Calculated properties

r²SCAN gives SnSi$_{5}$ (P3m1) (-2.4% biaxial strain parallel to (0001)) a unit-cell edge length a of 3.880 Å, a lattice constant c of 9.881 Å, a volumetric mass density of 3.340 g cm⁻³, a mean distance to the closest neighbouring atom of 2.372 Å, a shortest center-to-vertex distance in the Si coordination polyhedron of 2.333 Å and a longest center-to-vertex distance in the Si coordination polyhedron of 2.588 Å.

LDA gives Li$_{3}$P (P6/mmm) a calculated minimum direct energy gap of 1.524 eV.

B3LYP predicts that Au$_{5}$HCl$_{4}$ (I4/mmm) (at a pressure of 3 GPa) has a calculated energy gap of 1.3 eV.

MS2 predicts that Pt$_{3}$IrSi$_{4}$ (Pm) (remark: doubtful: it includes the strain energy of another functional's geometry) has a formation energy from the elements of -0.6 eV/atom.

PBE+U predicts that Ni$_{12}$Eu$_{2}$As$_{4}$P$_{3}$ (P$\bar{6}$) has a formation energy from the elements of -0.5 eV/atom.

rigid-ion Morse (force field) predicts that perovskite SnSrO$_{3}$ (Pnma) (at a pressure of 2.5 GPa) has an enthalpy relative to the Pm$\bar{3}$m phase of -6.31 meV atom⁻¹.

Stillinger-Weber (force field) predicts that Cd5HgSe5Te (P3m1) has an atomic volume of 29 Å³ per atom.

GGA-PBE predicts that tetragonal GeO$_{2}$ (-1% [100] uniaxial strain) has a calculated minimum direct energy gap of 1.659 eV. When unstrained GeO2 (rutile, P42/mnm) is measured, the band gap is 4.68 eV.

GGA-PBEsol gives a two-dimensional structure of CuSnO$_{2}$ (-0.8% uniaxial strain along the shortest lattice vector) (remark: doubtful) a work function Φ of 5.1 eV.

GGA-PBEsol gives Mn2CoO3 (Immm) (-0.8% biaxial strain in the (001) plane) a N(E) within ~0.2 eV of E$_{F}$ of 0.554 states/eV per atom, a spin polarisation near the Fermi level of 5.66 %, a maximum local spin moment of 4.039 Bohr magnetons, an E(ε) − E(0) of 0.913 meV atom⁻¹ and a mean in-plane stress (negative in compression) of -1.730 GPa.

PET-OMat-S (machine-learned potential) gives MoTiTaP$_{3}$ (P3m1) an elastic stiffness c44 of 161.2 GPa, a Poisson's ratio ν$_{H}$ in the Hill approximation of 0.240, a polycrystalline P-wave velocity of 6.481 km s⁻¹, a transverse elastic wave velocity in the polycrystal of 3.792 km s⁻¹ and a Debye temperature from elastic wave velocities of 505.2 K.

PBE+D3 gives SrAl2SnO6 (I-42m) (at 6 GPa) a CBM effective mass of 0.35 m_e.